First-principles data

With rev-vdW-DF2//r2SCAN+rVV10, we obtain for the reaction Hf(NMe2)4 → C8H23HfN4* + H* (by C-H scission; Hf(NMe2)4 = tetrakis(dimethylamido)hafnium) at a full inhibitor layer of p-toluidine (bound by toluidine → C7H8N* + ½ H2; 1.9 per nm²), less one molecule per cell, on bare Ru(0001) (1.57 nm² cell) (remark: not checked against measurements) an E$_{TS}$ − E(separated reactants) of -1.53 eV, an activation energy from the adsorbed state of 0.26 eV, a TS energy on the inhibited surface relative to that on the uninhibited surface, each at its best site of 1.31 eV and a reaction energy from the separated reactants to the adsorbed products of -2.28 eV. With HSE06-D3(BJ)//r2SCAN+rVV10, we obtain for the reaction O-H* + ZnEt2 → O-ZnEt* + C2H6 (ZnEt2 = diethylzinc) at a full inhibitor layer of butanethiol (bound by BuSH + OH* → C4H9S* + H2O; 3.3 per nm²), less one molecule per cell, on amorphous HfO$_2$ with 6.7×10¹⁴ OH/cm² (1.19 nm² of surface per supercell) (remark: not checked against measurements; one patch of a glass that a learned potential made) an E$_{TS}$ − E(separated reactants) of -0.18 eV, an activation energy from the adsorbed state of 0.60 eV, a TS energy on the inhibited surface relative to that on the uninhibited surface, each at its best site of 0.27 eV, a reaction energy from the separated reactants to the adsorbed products of -2.09 eV and an overall energy change of reaction from isolated reactants to isolated products of -1.67 eV. Calculations on the reaction Ru(tmm)(CO)3 → Ru(tmm)(CO)2* + CO (Ru(tmm)(CO)3 = tricarbonyl(trimethylenemethane)ruthenium) at a full inhibitor layer of (dimethylamino)trimethylsilane (bound by SiMe3(NMe2) + H* → SiC3H9* + C2H7N; 3.4 per nm²) on Si(100)-(2×1) surface with one OH and one H per dimer and all OH groups aligned on one side of the row (1.18 nm² of surface per supercell) with rev-vdW-DF2//r2SCAN+rVV10 (remark: not checked against measurements; a surface atom is drawn up, over an unknown barrier; from a constrained structure, not a true saddle; its electronic state is in doubt; other bonds change too) yield an E$_{TS}$ − E(separated reactants) of 4.91 eV, an activation energy from the adsorbed state of 5.25 eV and a TS energy on the inhibited surface relative to that on the uninhibited surface, each at its best site of 3.74 eV. Calculations on the reaction O-[C3H9Si]* + Ir(MeCp)(chd) → O-Ir(chd)* + [C3H9Si]MeCp (Ir(MeCp)(chd) = (1,3-cyclohexadiene)(methylcyclopentadienyl)iridium) at a full inhibitor layer of (dimethylamino)trimethylsilane (bound by SiMe3(NMe2) + H* → SiC3H9* + C2H7N; 0.7 per nm²) on amorphous SiO$_2$ with a methylated surface, used as a model of SiOCH, having 2.8 Si-CH$_3$ and 1.4 OH per square nanometer (1.45 nm² of surface per supercell) with HSE06-D3(BJ)//r2SCAN+rVV10 (remark: not checked against measurements; a higher saddle may lie on the way; one patch of a glass that a learned potential made; the slab may have a lower form) yield an E$_{TS}$ − E(separated reactants) of 2.88 eV and an activation energy from the adsorbed state of 3.67 eV.